an isolated pair of neutral Mn and Tc atoms, lowest electronic state found, head-on collision, by centre-of-mass energy by scalar-relativistic r2SCAN (remark: not checked against measurements) → distance of closest approach at 300 eV 0.795 Å, distance of closest approach at 1000 eV 0.596 Å, distance of closest approach at 3000 eV 0.4146 Å
Ag + Pt system (two neutral atoms in free space), collision: head-on, energy: CM frame, electronic state: lowest found by scalar-relativistic MP2 (remark: not checked against measurements) → distance of closest approach at 300 eV 0.985 Å
Li + Ni system (two neutral atoms in free space), collision: head-on, energy: CM frame, electronic state: lowest found by scalar-relativistic Hartree-Fock (remark: not checked against measurements) → distance of closest approach at 3 eV 1.630 Å, distance of closest approach at 10 eV 1.148 Å, distance of closest approach at 30 eV 0.853 Å, distance of closest approach at 100 eV 0.612 Å, distance of closest approach at 300 eV 0.4183 Å, distance of closest approach at 1000 eV 0.2613 Å
K + La system (two neutral atoms in free space), collision: head-on, energy: CM frame, electronic state: lowest found by scalar-relativistic CCSD(T) (remark: not checked against measurements; less sure, as one determinant describes the pair poorly) → distance of closest approach at 3000 eV 0.4168 Å
an isolated pair of neutral I and Ba atoms, lowest electronic state found, head-on collision, by centre-of-mass energy by scalar-relativistic CCSD(T) (remark: not checked against measurements) → distance of closest approach at 3000 eV 0.539 Å
an isolated pair of neutral V and Pd atoms, lowest electronic state found, head-on collision, by centre-of-mass energy by scalar-relativistic LDA (remark: not checked against measurements) → distance of closest approach at 1 eV 1.616 Å, distance of closest approach at 3 eV 1.551 Å, distance of closest approach at 10 eV 1.419 Å, distance of closest approach at 30 eV 1.246 Å, distance of closest approach at 100 eV 1.018 Å, distance of closest approach at 300 eV 0.805 Å
an isolated pair of neutral Li and Bi atoms, lowest electronic state found, head-on collision, by centre-of-mass energy by scalar-relativistic ωB97M-V (remark: not checked against measurements; lacks spin-orbit coupling, which matters here) → distance of closest approach at 1 eV 1.874 Å, distance of closest approach at 3 eV 1.697 Å, distance of closest approach at 10 eV 1.377 Å, distance of closest approach at 30 eV 1.087 Å, distance of closest approach at 100 eV 0.806 Å
Ne + Cl system (two neutral atoms in free space), collision: head-on, energy: CM frame, electronic state: lowest found by scalar-relativistic CCSD(T) (remark: not checked against measurements; less sure, as one determinant describes the pair poorly) → distance of closest approach at 1000 eV 0.3672 Å
Pd + Te system (two neutral atoms in free space), collision: head-on, energy: CM frame, electronic state: lowest found by scalar-relativistic PBE0 (remark: not checked against measurements) → distance of closest approach at 1 eV 1.921 Å, distance of closest approach at 3 eV 1.843 Å, distance of closest approach at 10 eV 1.682 Å, distance of closest approach at 30 eV 1.479 Å, distance of closest approach at 100 eV 1.222 Å, distance of closest approach at 300 eV 0.975 Å
He + Au system (two neutral atoms in free space), collision: head-on, energy: CM frame, electronic state: lowest found by scalar-relativistic MP2 (remark: not checked against measurements) → distance of closest approach at 1 eV 1.759 Å, distance of closest approach at 3 eV 1.414 Å, distance of closest approach at 10 eV 1.138 Å, distance of closest approach at 30 eV 0.910 Å, distance of closest approach at 100 eV 0.670 Å, distance of closest approach at 300 eV 0.4794 Å
I + Os system (two neutral atoms in free space), collision: head-on, energy: CM frame, electronic state: lowest found by scalar-relativistic Hartree-Fock (remark: not checked against measurements) → distance of closest approach at 300 eV 1.022 Å, distance of closest approach at 1000 eV 0.762 Å, distance of closest approach at 3000 eV 0.560 Å
an isolated pair of neutral Zr and I atoms, lowest electronic state found, head-on collision, by centre-of-mass energy by scalar-relativistic Hartree-Fock (remark: not checked against measurements) → distance of closest approach at 1000 eV 0.708 Å, distance of closest approach at 3000 eV 0.503 Å
As + Tc system (two neutral atoms in free space), collision: head-on, energy: CM frame, electronic state: lowest found by scalar-relativistic MP2 (remark: not checked against measurements; less sure, as one determinant describes the pair poorly) → distance of closest approach at 100 eV 1.103 Å
B + Pt system (two neutral atoms in free space), collision: head-on, energy: CM frame, electronic state: lowest found by scalar-relativistic LDA (remark: not checked against measurements; lacks spin-orbit coupling, which matters here) → distance of closest approach at 1 eV 1.287 Å, distance of closest approach at 3 eV 1.252 Å, distance of closest approach at 10 eV 1.163 Å, distance of closest approach at 30 eV 1.022 Å, distance of closest approach at 100 eV 0.823 Å
an isolated pair of neutral Co and Cu atoms, lowest electronic state found, head-on collision, by centre-of-mass energy by scalar-relativistic r2SCAN (remark: not checked against measurements) → distance of closest approach at 300 eV 0.735 Å, distance of closest approach at 1000 eV 0.527 Å, distance of closest approach at 3000 eV 0.3771 Å
Ca + Tc system (two neutral atoms in free space), collision: head-on, energy: CM frame, electronic state: lowest found by scalar-relativistic LDA (remark: not checked against measurements) → distance of closest approach at 1000 eV 0.572 Å, distance of closest approach at 3000 eV 0.3923 Å